Formula & Symmetry & Case & Theory & Remark & Result & experiment \\
\hline
Al2BAs3 & No. 44 & shear strain of +1.5% between the [001] and [100] directions & DFT-PBEsol & doubtful & relative permittivity εr (electronic contribution, averaged over directions) 10.85; mean long-wavelength refractive index 3.293 & - \\
Ag2CdSnS2Se2 & Fmm2 & - & DFT-r2SCAN & - & V/N 26.2 Å^3/atom & - \\
LiO4Cl & No. 137 & - & DFT-PBEsol & - & relative permittivity εr (electronic contribution, averaged over directions) 2.111; mean long-wavelength refractive index 1.453; Δn (ne − no) 0.049 & - \\
WCr2PtC & P4/mmm & on the lattice of WCr2PtN & MACE-MPA-0 (machine-learned potential) & - & G_Hill 137.5 GPa; E_Hill 360.6 GPa; Voigt-Reuss-Hill Poisson ratio ν_VRH 0.311; polycrystalline longitudinal sound velocity 6.124 km/s; isotropic aggregate VS 3.205 km/s; θD^el 462.7 K & - \\
AlCr6P & No. 200 & - & DFT-HSE06 & - & lowest Γ-point phonon frequency excluding acoustic modes (imaginary reported as negative) 193.2 1/cm & - \\
LiGaSe2 & Pccm & - & PET-OMat-S (machine-learned potential) & doubtful: it includes the strain energy of another functional's geometry & E_f -0.81 eV atom⁻¹ & - \\
InGaAs2 & Fd-3m & - & DFT-r2SCAN & - & crystallographic density Dx 6.632 g/cm³; average nearest-neighbor distance 2.718 Å; unit cell dimension a 11.02 Å & - \\
SnPbS3 & No. 63 & - & HSE12+SOC & - & calculated Eg^dir 2.009 eV; reciprocal of the direction-averaged inverse hole effective mass 0.606 m_e & SnPbS3 (orthorhombic, Pnma): band gap 1.05 eV \\
ordered Cs0.5K0.5IO3 & No. 6 & +1.5% (001) biaxial strain, out-of-plane dimension fixed & DFT-HSE06 & - & calculated Eg^dir 4.376 eV; energy relative to the unstrained structure 0.881 meV atom⁻¹; average in-plane stress (tensile positive) 0.742 GPa & - \\
Sc4RhCo2Ag & R-3m & - & DFT-HSE06 & - & calculated bandgap energy 0.00 eV & - \\
Cs2AgSiBr5Cl & I4mm & - & DFT-HSE06 & - & calculated bandgap energy 0.00 eV & - \\
NiCuO2 & No. 12 & ↑↑↓ & DFT-PBEsol & - & density of states within about 0.4 eV of the Fermi energy 0.535 states/eV per atom; electron spin polarization in an energy window around EF 11.09 %; maximum local spin moment 1.017 μB; energy relative to the FM-initialized state 44.60 meV per Ni atom & - \\